DD-PBE0 on HSE06 geometries predicts that Lu on Hf's site next to W on Hf's site in monoclinic HfO2 (P21/c) (charge 0, spin 1/2, about C1 symmetry) has a net spin on all the Hf atoms of 0.03 electrons, a net spin on all the Lu atoms of 0.00 electrons, a net spin on all the O atoms of 0.21 electrons and a net spin on all the W atoms of 0.75 electrons.